[r2SCAN] monoclinic HfO2, Y-on-Hf substitution neighboring a N-on-O substitution (remark: the host may rearrange around N_O–Y_Hf(+2); the host may rearrange around N_O–Y_Hf(+1)): double donor level (+/2+) above E_v = 0.80 eV
[r²SCAN+rVV10 with HSE06 band edges] Ba2CaAl2As4 [C2/m, monoclinic], O-on-As substitution, on the 4i (0.47, 0, 0.25) site: donor level (0/+) above E_v = 0.82 eV, donor level (0/+) below E_c = 0.02 eV